Formula; Symmetry; Case; Method; Remark; Threshold defect concentration (10% decrease in lattice thermal conductivity κ_lat, 300 K) [per cm³]; Threshold defect concentration (50% decrease in lattice thermal conductivity κ_lat, 300 K) [per cm³]
4H-SiC; P63mc; Mg on C's site, 4H polytype, quasi-cubic (k) C site, neutral, Mg relaxed off the site, like an interstitial beside a vacancy, averaged over directions; r2SCAN + T-matrix and Boltzmann transport; this method missed its lab check; 2.8e+18; 4.6e+19
zinc-blende GaAs; F-43m; Na on Ga's site, charge -2, no free-carrier scattering; PBEsol (partly with r2SCAN force constants) + T-matrix and Boltzmann transport; "the same calculation in r2SCAN missed its lab check on dopants that give free carriers; the defect's scattering is probably a little low; rough, as an atom is too loosely held to be harmonic"; 2.7e+18; 6.7e+19
w-aluminum nitride; -; substitutional Hf impurity at the Al site, +1 charge state, excluding phonon scattering by free carriers, isotropic average; PBEsol (partly with r2SCAN force constants) + T-matrix and Boltzmann transport; "the same calculation in r2SCAN missed its lab check on dopants that give free carriers; the defect's scattering is probably a little low"; 1.5e+18; 3.8e+19
wurtzite gallium nitride; No. 186; substitutional Ta impurity at the Ga site, +2 charge state, excluding phonon scattering by free carriers, isotropic average; HSE06 (partly with r2SCAN force constants) + T-matrix and Boltzmann transport; "the same calculation in r2SCAN missed its lab check on dopants that give free carriers; the defect's scattering is probably a little low; from a small supercell, whose images affect the defect strongly"; 5e+18; 6.8e+19
C; Fd-3m; interstitial N, neutral, 1 unpaired electron; HSE06 (partly with r2SCAN force constants) + T-matrix and Boltzmann transport; "the same calculation in r2SCAN missed its lab check; leaves out scattering by the defect's spin or reorientation; from a small supercell, whose images affect the defect strongly"; 2.6e+18; 4.1e+19
cubic gallium phosphide; -; substitutional S impurity at the P site, charge state +1, free-carrier scattering neglected; PBEsol (partly with r2SCAN force constants) + T-matrix and Boltzmann transport; "the same calculation in r2SCAN missed its lab check on dopants that give free carriers; the defect's scattering is probably a little low"; 3.8e+19; 5.9e+20
zincblende Ge₀.₅Si₀.₅; No. 216; substitutional Re impurity at the Si site, ordered structure, -1 charge state, electron-phonon scattering neglected; PBEsol (partly with r2SCAN force constants) + T-matrix and Boltzmann transport; "the same calculation in r2SCAN missed its lab check on dopants that give free carriers; the real, disordered material conducts heat much less well"; 8.2e+17; 3e+19
wurtzite beryllium oxide; No. 186; substitutional P impurity at the Be site, +3 charge state, excluding phonon scattering by free carriers, isotropic average; PBEsol (partly with r2SCAN force constants) + T-matrix and Boltzmann transport; "the same calculation in r2SCAN missed its lab check on dopants that give free carriers; the defect's scattering is probably a little low; from a small supercell, whose images affect the defect strongly; the force constants are rough"; 5e+18; 6e+19